Calculated properties

PBEsol on rescaled r2SCAN geometries predicts that O trapped at a vacancy of C in W2C (space group P-31m) (the lowest of the inequivalent C sites, O next to 4 W and 2 C) (remark: not checked against measurements; includes the vacancy's move to another kind of site) has a binding energy of interstitial O to the vacancy (positive if they attract, without zero-point energy) of 0.82 eV and a binding energy of interstitial O to the vacancy (positive if they attract, with zero-point energy from r2SCAN) of 0.81 eV.